DFT results

hexagonal SiC (4H, P6₃mc) containing 7.6×10²⁰ Mn atoms/cm³ in place of 1.56% of the Si atoms (uncharged dopants in a regular array, each on a quasi-cubic site next to 4 carbon atoms, r2SCAN lattice as before doping, 3m symmetry at the dopant, SOC ignored) was studied in r²SCAN (remark: not checked against measurements; another form is close in energy, and other methods may prefer it), where its mean energy of the lowest Mn d resonance in the minority spin channel of the conduction band relative to the VBM equals 2.71 eV, its bottom of the lowest Mn d level in the minority-spin channel of the conduction band, relative to the valence band maximum equals 2.55 eV, its top of the lowest manganese d level, minority spin, in the conduction band, above the valence band edge equals 2.88 eV, its occupancy of the lowest-energy minority-spin Mn d-like state in the CB equals 0.0 % and its fraction on Mn of the lowest Mn d level in the minority-spin conduction band equals 73 %.